DFT (r2SCAN) gives ordered Nb3Mo0.25W0.75 (I4/mmm, No. 139) (biaxial ε∥ = -1%, (001) plane) a unit-cell parameter a of 9.137 angstrom, a length of lattice vector c of 6.570 angstrom, a mass per unit volume of 10.67 g/cm3, a mean nearest-neighbour distance of 2.810 angstrom, a shortest Mo–neighbor distance in the first coordination shell of 2.809 angstrom and a maximum first-shell bond length around molybdenum of 2.809 angstrom.

PET-OMAD-S (machine-learned potential) predicts that AlYZn2 (Fm-3m, No. 225) (remark: without LO-TO splitting) has a top zone-centre optical mode of 204 cm^-1.

MS-B86bl gives RuIr3 (Pm-3m) (on the lattice of FeIr3) an electronic density of states near the Fermi level (within about 0.2 eV) of 0.872 states/eV per atom.

r2SCAN+D3(BJ) predicts that α-O (-1% [010] uniaxial strain) (remark: doubtful: a reported test of magnetic order or of stability may not show what is said of it) has a magnetic moment of 1.00 μB/atom.

r2SCAN+SOC predicts that CaAgGa3 (I-4m2) has an E_form of -0.41 eV per atom.

hybrid DFT (HSE06) predicts that ordered MgS0.125Se0.875 (P3m1, No. 156) (biaxial ε∥ = -4.5%, (0001) plane) has a computed bandgap of 3.58 eV.

hybrid DFT (HSE06) gives SrPb5Te6 (C2/m, No. 12) (biaxial ε∥ = +3%, (001) plane) a unit-cell parameter a of 8.267 angstrom, a cell length b of 14.32 angstrom, a length of lattice vector c of 7.828 angstrom, a mass per unit volume of 7.232 g/cm3, a mean nearest-neighbour distance of 3.275 angstrom and a shortest Sr–neighbor distance in the first coordination shell of 3.345 angstrom.

DFT (r2SCAN) predicts that AgCrTe2 (Cm, No. 8) (remark: not the ground state) has a largest local spin magnetic moment μ_spin of 3.249 Bohr magnetons.

DFT-PBEsol predicts that BiS2 (C2/m, No. 12) has a volume per atom of 23.2 A^3/atom.

HSE06+D3(BJ) gives Hf2SnS4Te2 (P3m1, No. 156) an electronic density of states near the Fermi level (within about 0.2 eV) of 0.123 states/eV per atom.

SevenNet-0 (machine-learned potential) gives Zn7S3Te4 (R3m, No. 160) a wavenumber of the lowest-lying optical phonon at the Brillouin zone centre (negative if imaginary) of 18.89 cm^-1.

SevenNet-l3i5 (machine-learned potential) gives Cu4In3Sn2Sb (P3m1, No. 156) a wavenumber of the lowest-lying optical phonon at the Brillouin zone centre (negative if imaginary) of 35.03 cm^-1.